{"formula": "dissociative electron capture by gaseous AsO2Br to give AsO2 + Br⁻", "xc": "ωB97M-V//ωB97X-D3(BJ)", "remark": "not checked against measurements", "thermochemical onset at 0 K [eV]": -1.25}
{"formula": "bare Ni(111) following chlorine adsorption, 19.2 × 10¹⁴ cm⁻² Cl added", "case": "removal of one surface atom as Ni(g), A = 0.62 nm² per surface cell", "xc": "r2SCAN+rVV10", "remark": "not checked against measurements; a lower structure may exist; a rebuilt layer, which a real surface needn't reach; an upper bound", "ΔE_rem (minimum over sites found, any ligands supplied by the surface) [eV]": 4.89}
{"formula": "IF5-adsorbed hydroxylated α-Al2O3 (0001) surface, 15.3 bridging OH groups/nm²", "case": "molecular adsorbate, areal density 0.73 nm⁻²", "xc": "HSE06-D3//r2SCAN+rVV10", "remark": "not checked against measurements", "adsorption energy, negative when adsorption is favourable [eV]": -1.33}
{"formula": "the reaction Mo(CH2CHCH2)Cp(CO)2* → Mo(CH2CHCH2)(CO)2* + (Cp)* on Mo(110) precovered with 11.4 H per nm²", "case": "1.75 nm² cell", "xc": "r2SCAN+rVV10//rev-vdW-DF2", "remark": "the same calculation in rev-vdW-DF2 missed its lab check on clean surfaces' barriers; an adsorbed state may be short-lived; a lower path may have been missed; only an estimate, as no saddle converged; DFT didn't follow the whole path", "barrier height from the adsorbed reactant to the transition state [eV]": 3.74}
{"formula": "Si dangling bond with three Si back-bonds near the SiO2/Si0.75Ge0.25(001) interface, the Si0.75Ge0.25 strained to Si", "case": "0.8 Å into the Si0.75Ge0.25 from interface 2, total charge 0, reaction: Si-F + H2O → Si-OH + HF", "xc": "r2SCAN+rVV10 + transition-state theory with a kT/h prefactor", "remark": "one path at one site in one model; may include a change elsewhere in the stack; not checked against measurements", "base-10 logarithm of the zero-point-corrected forward rate in s⁻¹ at 125 °C": 4.3, "base-10 logarithm of the zero-point-corrected forward rate in s⁻¹ at 400 °C": 8.0, "decadic logarithm of the ZPVE-corrected rate constant of the reverse reaction in s⁻¹ at 125 °C": 7.9, "decadic logarithm of the ZPVE-corrected rate constant of the reverse reaction in s⁻¹ at 400 °C": 10.2}
{"formula": "reaction Ni(tmeda)Cl* + AlH(CH3)2Cl* → Ni(tmeda)(CH3)Cl* + AlH(CH3)Cl* on Al/Ni-terminated NiAl(110)", "case": "tmeda: tetramethylethylenediamine", "xc": "harmonic transition-state theory on RPBE//rev-vdW-DF2", "remark": "a bond is so stretched that an adsorbate may be little more than its pieces; only an estimate, as no saddle converged; further bonds break past the saddle", "common logarithm of the rate constant of the back reaction in s⁻¹ per site, at 300 °C and unit coverages": 0.1}
{"formula": "bare Cu(111) versus methylated amorphous SiO2 (a model of SiOCH), with 2.8 Si-CH3 and 1.4 OH per nm²", "case": "initial uptake of RuO4 after the inhibitor pyrrole (100 Pa; a full layer wherever it stays), precursor at 10 Pa", "xc": "transition-state theory on r2SCAN+rVV10 (no better than guessing on published processes)", "remark": "this method missed its lab check on sticking probabilities; first steps on ideal surfaces, not a film's selectivity; one patch of a glass that a learned potential made; the slab may have a lower form; this approach missed its lab check on selectivity; uptake on Cu(111) is rough; uptake on SiOCH may be too low", "log10 uptake rate on Cu(111) minus log10 uptake rate on SiOCH at 150 °C": 13.2, "log10 uptake rate on Cu(111) minus log10 uptake rate on SiOCH at 250 °C": 11.5, "log10 uptake rate on Cu(111) minus log10 uptake rate on SiOCH at 350 °C": 10.2}
{"formula": "cubic Si", "sg": "Fd-3m, cubic", "case": "interstitial Au at the intrinsic stacking fault on (111), defect charge of +1", "xc": "r2SCAN (VASP)", "gold Bader net charge at the most energetically favourable site within the fault [e]": -1.0, "d_min(Au–Si) at the minimum-energy site in the fault [angstrom]": 2.446, "QTAIM charge of Au at a site remote from the fault [e]": -0.9, "d_min(Au–Si) far from the fault [angstrom]": 2.447}
{"formula": "amorphous InGaZnO_x (In/Ga/Zn molar ratio 1/3/6)", "case": "O atom (bonded to 1 Ga and 3 Zn; 3.59 Å from the defect) at an O vacancy (charge 0; the missing O was bonded to 1 In and 2 Zn; nearest metals Zn at 1.6 Å, Zn at 1.7 Å, In at 1.9 Å, Zn at 3.0 Å and Zn at 3.0 Å)", "xc": "HSE06 on r2SCAN geometries", "remark": "such values missed their lab check; a learned potential made the glass", "¹⁷O quadrupole coupling constant (C_Q) [MHz]": -2.12}
{"formula": "Si(OSiH3)F2–OSiH3 + H2O (aqueous Si–O cleavage, SiO2 cluster model)", "case": "in neat water with 3 additional explicit waters, associative route", "xc": "ωB97M-V/C-PCM//B3LYP-D4", "remark": "this method missed its lab check", "fourth transition-state free energy with respect to infinitely separated reactants (silicon–oxygen bond cleavage, 25 °C) [kJ/mol]": 47.8, "Gibbs free energy of the product complex relative to the separated reactants at 25 °C [kJ/mol]": 32.1}
{"formula": "orthorhombic Al3LaNi2", "sg": "Cmcm, orthorhombic", "case": "r²SCAN geometry, cell setting with c < b < a", "xc": "r²SCAN", "ballistic conductance per unit area across the (001) plane [×10¹⁵ S/m²]": 0.355, "ballistic conductance per unit area across the (100) plane [×10¹⁵ S/m²]": 0.438, "ballistic conductance per unit area across the (010) plane [×10¹⁵ S/m²]": 0.374, "ballistic conductance per unit area across the (110) plane [×10¹⁵ S/m²]": 0.406, "ballistic conductance per unit area across the (101) plane [×10¹⁵ S/m²]": 0.369, "ballistic conductance per unit area across the (011) plane [×10¹⁵ S/m²]": 0.341}
{"formula": "ZrCl4 on unpassivated GaN(10-10)", "case": "molecular adsorbate, areal density 1.01 nm⁻²", "xc": "RPBE-D3//r2SCAN+rVV10", "remark": "not checked against measurements", "adsorption energy, negative when adsorption is favourable [eV]": -3.53}